First-principles data

r2SCAN meta-GGA predicts that GeOsS in Pmn2_1 has an energy above hull of 0.0 meV/atom, a cohesive energy of 5.30 eV/atom, a density of 10.17 g/cm³ and a formation energy with spin-orbit coupling of -0.298 eV/atom.

r2SCAN meta-GGA predicts that K2LiBP2O8 in P21/c has a distance to the next valence band of 0.00 eV.

r2SCAN+rVV10 predicts that BaCuPuSe4 in P2_1/m has a nearest neighbours (Cu–Se) of 2.36 Å, a nearest neighbours (Pu–Se) of 2.86 Å and a nearest neighbours (Ba–Se) of 3.18 Å.

r2SCAN meta-GGA gives AmIrIn in P-62m a nearest neighbours (Ir–In) of 2.78 Å and a nearest neighbours (Am–Ir) of 3.05 Å.

r2SCAN meta-GGA gives AuIr2Mg8 in C2/m a volume of 18.1 Å³/atom.

r2SCAN meta-GGA gives Ga2Ni15Y2 in R-3m a states at the Fermi level of 0.85 per eV per atom.

r2SCAN meta-GGA predicts that Cu2Mg4Ni in R-3m (remark: metallic, and in good metals electrons carry most of the heat) has a bulk over shear modulus of 2.16, a longitudinal sound speed of 5.13 km/s, a transverse sound speed of 2.75 km/s, a mean sound speed of 3.07 km/s, a Debye temperature of 358 K and a minimum lattice thermal conductivity of 0.91 W/(m K).

r2SCAN meta-GGA predicts that CoCuPd6 in Fm-3m has a mean Bader basin volume (Co) of 11.1 Å³, a mean Bader basin volume (Pd) of 15.2 Å³ and a mean Bader basin volume (Cu) of 11.1 Å³.

r2SCAN meta-GGA gives AlCu5Sc6 in Cmmm a resistivity times mean free path along worst axis of 15.2 ×10⁻¹⁶ Ω m².

r2SCAN meta-GGA gives EuIr2 in Fd-3m a magnetisation of 1.30 T and a spin polarisation at Fermi level of 75 %.

r2SCAN shifted to the HSE06 gap predicts that DyNaSSe in R3m (remark: 4f levels left out) has an onset of direct absorption at 1 per μm of 3.74 eV, a computed onset above band gap of 0.93 eV, an onset of direct absorption at 10 per μm of 3.84 eV, a direct absorption at 589 nm of 0.00 per μm and an efficiency of an ideal solar cell 0.5 μm thick by direct absorption of 0.3 %.

r2SCAN+rVV10 predicts that C6H6LaNO8S in P-1 has a formation energy of -1.04 eV/atom.

r2SCAN meta-GGA predicts that AlFe2Ni5 in I4/mmm has an interband ε2 (3 eV) of 12 and an interband ε2 (5 eV) of 6.1.

r2SCAN meta-GGA predicts that Bi2CuO4 in P4/ncc has a bulk modulus of 61 GPa.

r2SCAN meta-GGA predicts that OSnTi3 in Cmcm has an elastic constant (C44) of 43.6 GPa, an elastic constant (C55) of 69.1 GPa and an elastic constant (C66) of 95.5 GPa.

r2SCAN shifted to the HSE06 gap with spin–orbit coupling gives AtBrGa in P1 a refractive index at long wavelengths of 2.25, an electronic permittivity of 5.05, a refractive index at 589 nm of 2.59, a birefringence at long wavelengths of 0.199, a birefringence at 589 nm of 0.319 and an onset of direct absorption at 1 per μm of 1.98 eV.